Computed values

| formula | method | remark | result |
|---|---|---|---|
| Cl substituting for Se beside an empty Se site in the other Se sublayer of an unsupported 2H-WSe2 monolayer | r²SCAN+rVV10 | not checked against measurements | formation energy when neutral (from Cl2 gas and solid Se) 3.27 eV |
| substrate-free 1L 2H-MoTe2 with one Al adatom | HSE06 | not checked against measurements | formation energy when neutral (from fcc Al) 2.08 eV |
| substitutional Sn on the B site (Sn_B) in freestanding monolayer h-BN | rev-vdW-DF2 | depends on the cell's size; not checked against measurements | formation energy when neutral (from α-Sn and α-B) 5.78 eV |
| a vacancy of W in free-standing monolayer WS2 (2H) under 4% biaxial tension | HSE06 | not checked against measurements | formation energy when neutral (from bcc W) 6.42 eV; formation energy when neutral (W-rich) 6.42 eV; formation energy when neutral (S-rich) 3.83 eV |